Calculated properties

crystal; theory; remark; result
Au(110)/Bi₂S₃(100) stack; r²SCAN+rVV10; this method failed a lab check: work of separation; work of separation 0.78 J/m²
Cu₃Au(111) on an AlN(101̄0) substrate; r²SCAN+rVV10; this method failed its lab check; "work of separation 1.88 J/m²; work of adhesion (at most twice the metal's surface energy) 1.88 J/m²; contact angle 81 degrees"
CuPd(110) on a corundum-structured In₂O₃(0001) substrate; r²SCAN+rVV10; this method failed a lab check: a work of adhesion's change between two substrates; "work of separation 1.63 J/m²; work of adhesion (at most twice the metal's surface energy) 1.63 J/m²; contact angle 99 degrees"
RuAl(110) on a zinc blende-structured BN(110) substrate; r²SCAN+rVV10; this method failed its lab check; "work of separation 2.06 J/m²; work of adhesion (at most twice the metal's surface energy) 2.06 J/m²; contact angle 104 degrees"
Ta₂AlC(0001)/Ag₂BaSnS₄(010) stack; r²SCAN+rVV10; this method failed a lab check: work of separation; work of separation 2.84 J/m²
I4/mcm FeSn2(110) on P4/mmm MnIr(101); r²SCAN+rVV10; -; "work of separation 2.79 J/m²; shortest distance across 2.62 Å; contact potential -0.52 eV"
Pd(001) on WO3(−101) (monoclinic tungsten trioxide structure); r²SCAN+rVV10; this method failed a lab check: a work of adhesion's change between two substrates; "work of separation 0.65 J/m²; work of adhesion (at most twice the metal's surface energy) 0.65 J/m²; contact angle 134 degrees"
ScB₂(101̄1)/hexagonal YSi₂(101̄0) stack; r²SCAN+rVV10; -; "work of separation 2.64 J/m²; shortest distance across 1.99 Å; contact potential -0.79 eV"
SiS₂(100)/WS₂(0001) stack; r²SCAN+rVV10; -; "work of separation 0.15 J/m²; shortest distance across 3.43 Å; interface dipole -0.08 eV"
Cs(110)/BeO(112̄0) stack; r²SCAN+rVV10; this method failed a lab check: work of separation; work of separation 0.16 J/m²
Fm-3m TaN(100) on R-3m RbNdSe2(0001); r²SCAN+rVV10; this method failed a lab check: work of separation; work of separation 0.24 J/m²
Cu₂O(111)/6H SiC(0001)B stack; r²SCAN+rVV10; -; "work of separation 4.41 J/m²; shortest distance across 1.87 Å; interface dipole -1.57 eV"
I4/mmm Ba3In2O6(001) on C2/c Li3TaO4(001); r²SCAN+rVV10; -; "work of separation 1.57 J/m²; shortest distance across 1.89 Å; interface dipole -1.60 eV"
Cd(0001) on a VN(001) substrate; r²SCAN+rVV10; -; "work of separation 0.89 J/m²; work of adhesion (at most twice the metal's surface energy) 0.89 J/m²; contact angle 21 degrees; spacing 2.72 Å"
MoO₃(100)/SrMg₂As₂(0001) stack; r²SCAN+rVV10; -; "work of separation 1.07 J/m²; shortest distance across 1.97 Å; interface dipole 2.69 eV"
Co₂B(211)/WS₂(0001) stack; r²SCAN+rVV10; this method failed a lab check: work of separation; work of separation 0.75 J/m²